First-principles data

amorphous SiO2 with 4.1 OH per nm², etch step (*O)2SiCl2 + HCl(g) → (*O)SiCl3 + *OH (HCl breaking the Si-O back bond; once the site has reacted with 1 HCl), at the Si that starts bonded to O at 1.60, O at 1.61, Cl at 2.03 and Cl at 2.04 Å, whose 1.61 Å bond breaks, 1.45 nm² cell
functional: r2SCAN+rVV10
remark: one patch of a glass that a learned potential made; one site of one small amorphous model; the surface is metastable, as it has a lower form; charges from the smooth valence density
QTAIM charge of the reacting Si atom in the transition state: 3.01 e
QTAIM charge of the reacting O atom in the transition state: -1.55 e
QTAIM charge of the reacting Cl atom in the transition state: -0.64 e
QTAIM charge of the reacting H atom in the transition state: 0.61 e